Calculated properties

Within r²SCAN-L, CdSn2Se2Te in P3m1, trigonal (biaxially strained by +3% in the (0001) plane) is found to have an E_strain of 10.54 meV/atom and a mean biaxial stress (tension positive) of 1.890 GPa.
half-Heusler TiNiGe in F-43m was studied in DFT (LDA), where its electron effective mass m* equals 0.87 m_0.
Within DFT (LDA), L12 trititanium aluminide (remark: doubtful) is found to have a mean carrier speed at the Fermi energy of 1.899 10⁵ m/s.
Ac2SeSBr2 in P-4m2, tetragonal (biaxially strained by +1.5% in the (001) plane) was studied in DFT-r2SCAN, where its volume per atom equals 34.1 Å³/atom.